Computed values

| compound | symmetry | method | remark | magnetic moment [μB per atom] |
|---|---|---|---|---|
| tetragonal Lu2BeC2 (lutetium beryllium carbide) | I4/mmm | DFT (r2SCAN) | - | 0.0 |
| tetragonal AgCuCdGeSe4 | I-4 | HSE06+D3 | - | 0.0 |
| tetragonal Sr10MnRu4O20 (strontium manganese ruthenium oxide) | I4/mmm | DFT (r2SCAN) | the magnetic order is undecided | 0.0 |
| Ca6HfO8 | Fm-3m | hybrid DFT (HSE06) | - | 0.0 |
| trigonal Ti4NbGe3 (titanium niobium germanide) | P-31m | DFT (r2SCAN) | - | 0.0 |
| tetragonal La2ZnSb4 (lanthanum zinc antimonide) | P-4m2 | DFT (r2SCAN) | - | 0.0 |
| Ba7LaRh3 | Cm | vdW-DF-cx | - | 0.0 |
| Y4SiSe3 | I4/mmm | DFT (r2SCAN) | - | 0.0 |
| orthorhombic ordered Ba0.75Ca0.25O | Amm2 | PBE0 | - | 0.0 |
| orthorhombic YRe2SiC | Pnma | DFT (r2SCAN) | - | 0.0 |
| monoclinic Ag2CO3 (silver(I) carbonate) | P21/m | optB86b-vdW | - | 0.0 |
| rhombohedral La2Al2Ge3 (lanthanum aluminum germanide) | R-3m | DFT (r2SCAN) | - | 0.0 |
| CdIn2Se4 | P-3m1 | HSE06+D3 | - | 0.0 |
| GaAlS3 | Cc | hybrid DFT (HSE06) | - | 0.0 |
| Ca2Cu12Zn5 | R-3m | DFT (r2SCAN) | - | 0.0 |
| cubic Er3InN (erbium indium nitride) | Pm-3m | DFT (r2SCAN) | 4f moments left out | 0.0 |
| trigonal Bi2Ge2S5 | P-3m1 | r²SCAN+rVV10 | - | 0.0 |
| Ba2Mg(BO3)2 | R-3m | DFT (r2SCAN) | - | 0.0 |
| tetragonal intermetallic MnCo5Ga2 | P4/mmm | DFT (r2SCAN) | - | 1.3 |
| tetragonal ordered AlSb0.75As0.25 | I-42m | DFT (r2SCAN) | - | 0.0 |
| TiZnAl2 | P4/mmm | r²SCAN+rVV10 | - | 0.0 |
| orthorhombic Y3Rh2Si3 (yttrium rhodium silicide) | Cmcm | DFT (r2SCAN) | - | 0.0 |
| orthorhombic Cs2CoSiO4 | Cmc21 | r²SCAN+U | - | 0.0 |
| dolomite-type BaSn(BO3)2 | - | DFT (r2SCAN) | - | 0.0 |
| Fe13Ge3 | Pm-3m | OFR2 | - | 1.7 |
| columbite-type MgV2O6 | Pbcn | DFT (r2SCAN) | - | 0.0 |
| orthorhombic Sr2CoO3 (strontium cobalt oxide) | Immm | r²SCAN+rVV10 | the magnetic order is undecided | 0.2 |
| rhombohedral NaCa3IrO6 (sodium calcium iridium oxide) | R-3c | DFT (r2SCAN) | - | 0.0 |
| orthorhombic La3AlO6 (lanthanum aluminum oxide) | Cmc21 | r²SCANh | - | 0.0 |
| ZrGe2 | Cmcm | DFT (PBEsol) | - | 0.0 |
| rhombohedral Ca3RuO6 (calcium ruthenium oxide) | R-3 | DFT (r2SCAN) | - | 0.2 |
| orthorhombic GeS2 (germanium(IV) sulfide) | Ibam | HSE06+D3 | - | 0.0 |